MS1 predicts that orthorhombic NiCo3Zr2Si4 in C222 has a net magnetic moment of 0.11 μB per atom.